Computed values

Ag3Cu2Al5 (space group Cm), neutral point defect V_Al (next to 4 Ag, 6 Al and 2 Cu), 30-atom host supercell; HISS; density of states within about 0.4 eV of the Fermi energy 0.189 states/eV per atom
Hf6ZrC3N4 (space group C2/m); vdW-DF2; density of states within about 0.4 eV of the Fermi energy 0.212 states/eV per atom
MgCu2-type ScAl2, point defect Y_Sc, 1/8 substitution; AM05; density of states within about 0.4 eV of the Fermi energy 0.553 states/eV per atom
hexagonal MgB2, point defect P_B, 1/48 substitution; GGA-PBEsol; density of states within about 0.4 eV of the Fermi energy 0.217 states/eV per atom